Calculated properties

When CH$_{3}$CH$_{2}$OH(a) → CH$_{2}$CH$_{2}$OH(a) + H(a) on Ru(0001) precovered with 2.9 trimethylenemethane/nm² (1.02 nm² cell, tmm: trimethylenemethane) is calculated with optB88-vdW//rev-vdW-DF2 (remark: not checked against measurements), the ΔE$_{rxn}$ (species adsorbed separately) is 0.68 eV. We ran r2SCAN+rVV10 on the Ir(111)/w-Al$_{0.67}$Sc$_{0.33}$N(0001)/Ir(111) capacitor in short circuit (8 cation planes thick, ordered alloy with zigzag chains of the rarer cation, fcc Ir strained to fit the film, abrupt single-domain model, polarized from bottom to top, with one N moved from the film's outermost layer into the electrode at the top interface, one per 55 Å², neutral cell, planes counted from the interface that the polarization points away from) (remark: not checked against measurements) and found that its out-of-plane polar cation–anion displacement in cation layer 1 is 0.46 Å, its out-of-plane polar cation–anion displacement in cation layer 2 is 0.50 Å, its out-of-plane polar cation–anion displacement in cation layer 3 is 0.49 Å, its out-of-plane polar cation–anion displacement in cation layer 4 is 0.49 Å, its out-of-plane polar cation–anion displacement in cation layer 5 is 0.50 Å and its out-of-plane polar cation–anion displacement in cation layer 6 is 0.49 Å. When a surface Hf atom (bonded to 4 O, and to C and F of the adsorbate; 0.8 Å below the adsorbate-free surface's top heavy atom) beside intact adsorbed hexafluorobutadiene on clean m-HfO$_{2}$(001) (0.95 nm⁻² coverage) is calculated with HSE06 ΔSCF on r2SCAN+rVV10 geometries (remark: its lab check passed, but had no case like this; the surface is metastable, as it has a lower form; at best metastable, as a reacted form is lower; a bond of the surface opens; less sure for a transition metal in a compound), the Hf 4f7/2 relative binding energy (substrate line set to zero) is -0.12 eV. When an intermediate of the gas-phase ligand exchange In(C2H5)2Cl + Zn(C2H5)2 → In(C2H5)3 + Zn(C2H5)Cl (singlet, with both the old and the new bonds, off the path) is calculated with r2SCAN-D4//ωB97X-D3(BJ) (remark: not checked against measurements), the enthalpy change from the free reactants at 298 K is -62.0 kJ/mol. When gaseous GeBr4 (name: germanium tetrabromide) is calculated with binary-encounter-Bethe (BEB) theory on G0W0 levels//ωB97X-D3(BJ) (remark: not checked against measurements), the total electron impact ionisation cross-section at 100 eV is 18.2 Å², the total electron impact ionisation cross-section at 200 eV is 13.5 Å², the total electron impact ionisation cross-section at 500 eV is 7.48 Å² and the total electron impact ionisation cross-section at 1000 eV is 4.43 Å². We ran HISS on N_O point defect close to the interface of amorphous HfO$_{2}$ on amorphous InGa$_{3}$Zn$_{2}$O$_{8}$ (in the amorphous InGa$_{3}$Zn$_{2}$O$_{8}$, 0.6 Å away from interface 1) (remark: one site in one model; the glass itself may hold the carrier; includes a wider rearrangement of the stack; an unsure charge correction; the same calculation in HSE06 missed its lab check) and found that its trap energy E$_{T}$ − E$_{V}$ for the +5/+3 transition, with respect to the a-InGa$_{3}$Zn$_{2}$O$_{8}$ valence band is 2.86 eV. We ran r2SCAN molecular dynamics on one impact of a neutral 25 eV Ar atom on (101) face of α-cristobalite SiO$_{2}$ carrying 2.4 OTMS and 2.4 OH per nm² (incident along the normal, on a line that passes 1.79 Å from H 0.4 Å above the top and 1.19 Å from H 0.1 Å below the top, slab at 0 K) (remark: not checked against measurements; a longer run might end differently; one trajectory, not a mean) and found that its number of slab bonds broken and not re-formed between the remaining atoms after relaxation is 0.00 and its number of new slab bonds among the atoms that stay, after relaxing is 0.00. We ran ωB97M-V/SMD//B3LYP-D4 on the third transition state in the aqueous cleavage of the Si-Ge bond of Si(OH)2-Ge on an edge of a ten-atom cage cut from silicon and capped with H, as on a (100) face, with Si elsewhere (a cluster model of SiGe) by HF (3 further explicit waters, etchant at 1 mol/L, associative path; at this point: 2 H transfers) and found that its central Si atomic charge (IAO) is 1.61 e and its leaving Ge atom charge (IAO) is -0.29 e. We ran r2SCAN+rVV10 on the reaction Ge-Ge + H2 → Ge-H + H-Ge of one molecule with one Ge-Ge bond in amorphous GeSe (at one 2.52 Å bond picked as typical, with the attacked Ge bonded to 4 Ge, and the leaving Ge to 2 Se and 2 Ge at angles of 85°, 114° and 120° to the bond) (remark: a learned potential made the glass; other bonds change too; the highest of 3 saddles) and found that its ZPE of the transition state minus that of the free gas and the empty glass is 0.08 eV. We ran LAK ΔSCF on r2SCAN geometries on a Ga atom (neighbours O at 1.88, 1.90, 1.94 and 1.97 Å; H at 1.74 Å; nearest metal Ga at 2.93 Å; 1.74 Å from the defect) at an O vacancy holding two H (charge 0; as two H on metals; the missing O was bonded to 3 Ga; nearest metals Ga at 1.7 Å, Ga at 1.9 Å, Ga at 2.1 Å, Zn at 2.9 Å and Ga at 3.0 Å) in amorphous Ga-Zn oxide (Ga:Zn = 5:1) (remark: not checked against measurements; a learned potential made the glass) and found that its Ga 2p core-level binding energy shift relative to the Ga average in the defect-free film is 0.01 eV. We ran LAK on r2SCAN geometries on an O atom (bonded to 1 Ga and 2 Zn; to 1 In, 1 Ga and 2 Zn without the defect; 3.44 Å from the defect) at an O vacancy (charge +2; the missing O was bonded to 1 In, 1 Ga and 2 Zn; nearest metals Ga at 2.2 Å, Zn at 2.2 Å, Zn at 2.3 Å, In at 2.5 Å and Zn at 2.9 Å) in non-crystalline In–Ga–Zn oxide with [In]:[Ga]:[Zn] = 1:3:6 (remark: such values missed their lab check; a learned potential made the glass) and found that its ¹⁷O quadrupole coupling constant (C_Q) is 4.65 MHz. When gaseous CHFI (name: fluoroiodomethyl radical) is calculated with G0W0@ωB97X-D3(BJ)//ωB97X-D3(BJ) (remark: not checked against measurements), the vertical ionization energy from occupied level 1 (counted from the HOMO, degenerate levels as one) is 8.8 eV, the vertical ionization energy from occupied level 2 (counted from the HOMO, degenerate levels as one) is 10.5 eV, the vertical ionization energy from occupied level 3 (counted from the HOMO, degenerate levels as one) is 10.6 eV, the vertical ionization energy from occupied level 4 (counted from the HOMO, degenerate levels as one) is 11.4 eV, the vertical ionization energy from occupied level 5 (counted from the HOMO, degenerate levels as one) is 12.9 eV and the vertical ionization energy from occupied level 6 (counted from the HOMO, degenerate levels as one) is 13.2 eV. When the reaction Rh(Me-amd)(CO)2* → Rh(Me-amd)(CO)* + CO* on Rh(111) precovered with 6.4 CH3 per nm² (1.57 nm² cell, Me-amd: N,N'-dimethylacetamidinate) is calculated with optB88-vdW//rev-vdW-DF2 (remark: the same calculation in rev-vdW-DF2 missed its lab check on clean surfaces' barriers; the saddle has no imaginary mode on a rigid slab), the transition-state energy relative to the adsorbed reactant is 0.05 eV and the difference in gas-referenced transition-state energy between the covered and clean surfaces (covered − clean) is 0.69 eV. When Li-P co-doped wurtzite GaN with 12.5% Li and 12.5% P on the cation sites (σ = 0, Ga$_{36}$Li$_{6}$P$_{6}$N$_{48}$ SQS (one configuration), homogeneous P reversal, wurtzite → h-BN-like → inverted wurtzite) is calculated with r2SCAN+rVV10, the volume per cation site at the transition state is 21.37 Å3, the axial ratio c/a at the transition state is 1.409 and the theoretical E$_{gap}$ (at the transition state) is 0.85 eV. We ran r²SCAN on an O atom (bonded to 4 In; to 4 In and 1 Ga without the defect; 2.89 Å from the defect) at an O vacancy (charge 0; the missing O was bonded to 1 In and 2 Ga; nearest metals Ga at 1.7 Å, Ga at 2.0 Å, In at 2.4 Å, In at 2.9 Å and Ga at 3.7 Å) in amorphous In-Ga mixed oxide with a molar In-to-Ga ratio of 2:1 (remark: such values missed their lab check; a learned potential made the glass; it may ionize in a larger cell) and found that its ¹⁷O quadrupole coupling constant (C_Q) is -2.03 MHz and its EFG tensor asymmetry is 0.84. When BH/Ir(100) (lateral cell area: 1.19 nm²) is calculated with optB88-vdW//rev-vdW-DF2, the mean energy of formation per adsorbate from BH$_{3}$(g) and H$_{2}$(g) at 0.8 per nm² is -2.47 eV, the mean energy of formation per adsorbate from BH$_{3}$(g) and H$_{2}$(g) at 2.5 per nm² is -2.49 eV, the mean energy of formation per adsorbate from BH$_{3}$(g) and H$_{2}$(g) at 5.0 per nm² is -2.49 eV, the mean energy of formation per adsorbate from BH$_{3}$(g) and H$_{2}$(g) at 7.6 per nm² is -2.42 eV, the mean energy of formation per adsorbate from BH$_{3}$(g) and H$_{2}$(g) at 10.1 per nm² is -2.27 eV and the mean energy of formation per adsorbate from BH$_{3}$(g) and H$_{2}$(g) at 13.4 per nm² is -2.13 eV. When Mg on In's site with added H (charge 0; 3.8 Å into the bixbyite In2O3 from the interface; nearest its centre are H at 1.1 Å, Mg at 1.1 Å and O at 1.4 Å) in a stack of amorphous-Al$_{2}$O$_{3}$/bixbyite-In$_{2}$O$_{3}$(001) stack is calculated with PBEsol on HSE06 geometries (remark: atoms' shifts narrowly missed their lab check; one small model of the interface), the initial-state contribution to the defect-induced O 1s binding-energy shift of an atom 4.0 Å from the defect's center is 0.05 eV. When a threefold-coordinated Si atom with one dangling bond and three Si neighbours, near the interface between Al$_{2}$O$_{3}$ and Si(001) (0.9 Å into the Si from interface 1, the upper (001) face of Si against Al2O3, total charge +1, reaction: Si-H → bare Si + H in a nearby bond) is calculated with HISS (remark: one path at one site in one model; the products have a lower arrangement; the same calculation in HSE06 missed its lab check), the backward barrier is 0.61 eV. We ran HISS on a complex of a carbon interstitial and a substitutional indium atom ($\mathrm{C_{i}}$–$\mathrm{In_{Si}}$) in c-silicon (spin magnetic moments of 1 and 0 μB in charge states 0 and -1, respectively) (remark: such values missed their lab check) and found that its vertical emission energy for radiative electron capture at charge state 0 is 0.42 eV, its vertical optical transition energy for electron ionization at q = -1 is 0.67 eV, its vertical transition energy for radiative hole capture, initial charge state -1 is 0.75 eV and its vertical photoionisation energy for hole release from charge state 0 is 1.01 eV. When a short-circuited Ru(0001)/wurtzite AlN(0001)/Ru(0001) capacitor (thickness 16 cation planes, hcp Ru electrodes strained to the film's lattice, abrupt monodomain model) is calculated with TASK on r2SCAN+rVV10 geometries (remark: the same calculation in r2SCAN+rVV10 missed its lab check; sensitive to the k-mesh; includes any change in the interface's bonding), the switching-induced shift of the electron injection barrier (P away from minus toward the electrode) is -0.09 eV. We ran r²SCAN on an O atom (neighbours In at 2.07 Å (which has 4 O), In at 2.11 Å (5 O), In at 2.14 Å (5 O); 2.1 Å from the defect) at an O vacancy (charge +2; the missing O was bonded to 4 In; nearest metals In at 2.2 Å, In at 2.6 Å, In at 2.7 Å, In at 2.8 Å and In at 3.6 Å) in glassy In$_{2}$O$_{3}$ (remark: such values missed their lab check; a learned potential made the glass; includes a lasting rearrangement of the glass) and found that its ¹⁷O quadrupole coupling constant (C_Q) is 5.99 MHz and its EFG tensor asymmetry is 0.09. When Cl on Se's site next to a vacancy of Zn in zinc-blende ZnSe in F-43m (charge -1, atom: Se with 3 Zn at 2.38 to 2.40 Å, 2.3 Å from the defect) is calculated with r2SCAN ΔSCF (remark: such values missed their lab check, which had only other elements), the binding-energy shift of the Se 3d photoemission peak from its position in the defect-free material is -1.04 eV, the Se 3d BE shift due to initial-state effects, relative to the perfect lattice is -1.07 eV and the core-hole screening component of the selenium 3d XPS chemical shift vs. the defect-free crystal is 0.03 eV. When one sulfur atom adsorbed on a 1T-phase HfS$_{2}$ monolayer is calculated with HSE06//r2SCAN+rVV10 (remark: the same calculation in r2SCAN+rVV10 missed its lab check on barriers), the adatom migration barrier for hopping in the most favourable direction is 0.675 eV. We ran r²SCAN on an H atom (neighbours In at 1.75 Å (which has 4 O), In at 2.45 Å (5 O); nearest O at 2.69 and 2.72 Å) at an O vacancy holding two H (charge 0; as two H on metals; the missing O was bonded to 4 In; nearest metals In at 2.1 Å, In at 2.3 Å, In at 2.4 Å, In at 2.8 Å and Zn at 3.7 Å) in amorphous In-Zn mixed oxide with a molar In-to-Zn ratio of 2:1 (remark: such values missed their lab check, which had only other elements; a learned potential made the glass) and found that its ²H quadrupole coupling constant C_Q is 0.059 MHz and its EFG tensor asymmetry is 0.11.